| formula | symmetry | system | method | remark | result |
|---|---|---|---|---|---|
| adsorbate-free Ru (0001) facet | - | C atom (bonded to 3 H and B, and to Ru of the surface; one of 3 alike) of intact adsorbed BMe3, coverage 0.99 per nm² | RPBE ΔSCF on r2SCAN+rVV10 geometries | not checked against measurements | core-level C 1s binding-energy shift (relative to C bonded to 3 H and B in gaseous BMe3, after adding the adsorbate-free surface's work function) -1.30 eV |
| amorphous In-Ga oxide (In:Ga = 1:5) | - | Ga atom (neighbours O at 1.82, 1.82, 1.87 and 1.87 Å; nearest metal Ga at 2.88 Å; 3.35 Å from the defect) at interstitial H (charge +1; as a hydroxyl; nearest metals Ga at 2.5 Å, Ga at 2.6 Å, In at 2.7 Å, Ga at 3.2 Å and Ga at 3.4 Å) | HSE06 ΔSCF on r2SCAN geometries | not checked against measurements; a learned potential made the glass; includes a lasting rearrangement of the glass; without the cell's charged background, about 0.2 eV higher per unit of positive charge | Ga 2p core-level binding energy shift relative to the Ga average in the defect-free film 0.20 eV |
| Al₃Sc | Pm3̄m, No. 221 | randomly located boron interstitial defects (B_i), 5.8 per 100 lattice sites | r2SCAN on PBEsol geometries | - | N(EF) 0.33 states/(eV atom) |
| zircon-type ZrSiO₄ | - | Al_Si-Al_Si, charge -1, spin 1/2, about Cs symmetry | r2SCAN on HSE06 geometries | this charge is never the stable one | summed spin population Σρ(Al) -0.01 electrons; summed spin population Σρ(O) 1.05 electrons; summed spin population Σρ(Si) 0.00 electrons; summed spin population Σρ(Zr) -0.03 electrons |
| the reaction cyclo[CH2CH2CHCHCH2CHCHCH]* → cyclo[CCHCH2CH2CHCHCH2CH]* + H* on Pt(111) | - | - | optB88-vdW//rev-vdW-DF2 | not checked against measurements | ΔE_rxn (species adsorbed separately) 0.18 eV |
| β-Si₃N₄ | - | B_Si-Hf_Si, charge 0, spin 1/2, about Cs symmetry, nucleus: Hf with 5 N at 1.97 to 2.62 Å, part of the defect, 2.04 Å from the atom with the most spin | HSE06 hybrid DFT | the isotropic part lacks core polarization | A_iso(¹⁷⁷Hf) -25.6 MHz; ¹⁷⁷Hf anisotropic hyperfine parameter b (A∥ = a + 2b) 4.76 MHz |
| amorphous Ga2O3 | - | Ga atom (with a share of the trapped electrons; neighbours O at 1.91, 1.91 and 1.92 Å; nearest metal Ga at 2.53 Å; 1.49 Å from the defect) at an O vacancy with one H 3.0 Å away (charge -1; as H on metal; the missing O was bonded to 3 Ga; the metals nearest to the vacant site are Ga at 1.5 Å, Ga at 1.8 Å, Ga at 2.3 Å, Ga at 3.2 Å and Ga at 3.5 Å) | r2SCAN meta-GGA | a learned potential made the glass; metals trap two of the electrons | ns(defect) − ns(no defect) within the same atom's sphere 0.12 |
| ferroelectric orthorhombic HfO₂ | - | diffusion of O-site S via O vacancies, path: the lowest for long-range travel along one line, charge 0 | DFT (PBEsol) | a rival form or path lies close; not checked against measurements | activation volume for migration (positive when the barrier increases with pressure) 7.9 Å^3; rate of change of the diffusion barrier with equibiaxial tensile strain in the (001) plane -66 meV/%; slope of the hopping barrier versus tensile strain for uniaxial loading along [100] 7 meV/% |
| outward O diffusion at the C49-TiSi₂(021) surface with Si termination | - | axes a < c < b, 1.2 O atoms/nm², from its most stable site up to 2.37 Å deep to that on the surface | BEEF-vdW on rescaled rev-vdW-DF2 geometries | not checked against measurements; the real surface would probably be partly covered by its own adatoms; metastable, as a structure with a displaced host atom lies lower; the saddle leads to a state with a displaced host atom | overall ΔE‡ (no ZPE correction) 0.31 eV |
| Y-W co-doped m-HfO₂ (P21/c), 12.5 cat% Y and 6.25 cat% W | - | stress-free, one quasi-random Hf26Y4W2O64 cell | r2SCAN+rVV10 | - | mass per unit volume 9.551 g cm⁻³; effective phonon frequency of the polar modes 333 cm-1 |
| hydroxylated (101) face of α-cristobalite SiO₂ with 4.9 OH nm⁻² present as single silanols | - | band of the O-H stretch of weakly hydrogen-bonded OH bonded to Si (the higher in wavenumber of 2 such; 3 modes per cell) at the reacting site before the step O-H* + SiMe3Cl → O-SiMe2Cl* + CH4, 1.6 nm² cell | DFT (PBEsol) | not checked against measurements | IR intensity per cell from the dynamic dipole normal to the surface 4.5 km/mol |
| amorphous indium zinc oxide with an atomic In:Zn ratio of 5:1 | - | O atom (bonded to 4 In; 1.77 Å from the defect) at interstitial H (charge -1; as a hydroxyl; nearest metals Zn at 2.5 Å, In at 2.6 Å, In at 2.6 Å, In at 2.7 Å and In at 3.1 Å) | r2SCAN meta-GGA | not checked against measurements; a learned potential made the glass; it may ionize in a larger cell; metals trap two of the electrons, and in HSE06 such forms are almost never as stable as charge +1; includes a lasting rearrangement of the glass; without the cell's charged background, about 0.2 eV higher per unit of positive charge; with the core hole its sign may differ | initial-state oxygen 1s core-electron binding energy minus its mean value in the film without defects 0.24 eV; O 1s binding energy shift without final-state effects, relative to the same atom in the absence of the defect 0.06 eV |